With r2SCAN, we obtain for Sr2MnReO6 double perovskite(010) surface (outermost layer O, subsurface O) a magnetic moment within the atomic spheres of the uppermost Mn atoms of 3.74 μB and a magnetic moment within the atomic spheres of the uppermost Re atoms of 0.22 μB.
With r2SCAN, we obtain for MnTa4S8(0001) surface in P6_3/mmc (outermost layer a half layer of Mn, subsurface 4 S) a magnetic moment within the atomic spheres of the uppermost Mn atoms of 3.99 μB.
Calculations on the (11-2) surface of MnPS3 in C2/m (ending in S (out of PS) over S, Mn, P (out of PS) and S) with r2SCAN+rVV10 yield a magnetic moment within the atomic spheres of the uppermost Mn atoms of 4.23 μB.
Calculations on TaCrP(001) surface in Pnma (outermost layer Ta, subsurface P) with r2SCAN yield a magnetic moment within the atomic spheres of the uppermost Cr atoms of 2.10 μB.
Calculations on the (100) surface plane of BaMnO(BO3) in Pnma (outermost layer a half layer of O, subsurface B) with r2SCAN+U yield a magnetic moment within the atomic spheres of the uppermost Mn atoms of 3.22 μB.
Calculations on HoMnSi(001) surface in Pnma (outermost layer Ho, subsurface Si) with r2SCAN (remark: 4f moments left out) yield a magnetic moment within the atomic spheres of the uppermost Mn atoms of 3.97 μB.
With r2SCAN, we obtain for TiFeSb(100) surface in F-43m (outermost layer a half layer of Fe, subsurface TiSb) a magnetic moment within the atomic spheres of the uppermost Fe atoms of 2.71 μB and a magnetic moment within the atomic spheres of the uppermost Ti atoms of 1.02 μB.
Calculations on Gd5Au2Sb(101) surface in I4/mcm (outermost layer a half layer of Gd, subsurface Gd and Au) with r2SCAN yield a magnetic moment within the atomic spheres of the uppermost Gd atoms of 7.50 μB.
With r2SCAN, we obtain for Ba2RuF8(110) surface in C2/m (outermost layer F, subsurface Ba) a magnetic moment within the atomic spheres of the uppermost Ru atoms of 1.14 μB.
Calculations on the (101) surface of MnFeGa in Pnma (ending in Ga over Mn) with r2SCAN yield a magnetic moment within the atomic spheres of the uppermost Mn atoms of 3.81 μB and a magnetic moment within the atomic spheres of the uppermost Fe atoms of 2.91 μB.
With r2SCAN, we obtain for Rb3MnH5(110) surface in I4/mcm (outermost layer a half layer of Rb2H2, subsurface Rb) a magnetic moment within the atomic spheres of the uppermost Mn atoms of 3.41 μB.
With r2SCAN, we obtain for Cu2In2O5(100) surface in Pna2_1 (outermost layer a half layer of O, subsurface Cu, In, a half layer of O, O, 2 O, In, Cu, Cu, In, 2 O, O, 2 O, In, Cu, Cu, In, 2 O and O) a magnetic moment within the atomic spheres of the uppermost Cu atoms of 0.55 μB.
With r2SCAN, we obtain for TaMn2B4(001) surface in Immm (outermost layer Mn, subsurface B) a magnetic moment within the atomic spheres of the uppermost Mn atoms of 3.37 μB.
With r2SCAN, we obtain for Sc5Bi3S(0001) surface in P6_3/mcm (outermost layer a half layer of Sc2S, subsurface Sc3Bi3) a magnetic moment within the atomic spheres of the uppermost Sc atoms of 0.67 μB.
Calculations on FePd2(101) surface in I4/mmm (outermost layer a half layer of Fe, subsurface Pd) with r2SCAN yield a magnetic moment within the atomic spheres of the uppermost Fe atoms of 3.31 μB and a magnetic moment within the atomic spheres of the uppermost Pd atoms of 0.34 μB.
With r2SCAN+rVV10, we obtain for the (001) surface of C6H8Cl2CuN2 in C2/m (ending in 2 H over 2 H) a magnetic moment within the atomic spheres of the uppermost Cu atoms of 0.59 μB.